Task: estimate the rVV10 result for manganese palladium oxide (MnPd₂O₆) [P3̄1m] (remark: without LO-TO splitting).
Answer: ω_max(Γ) 549 cm⁻¹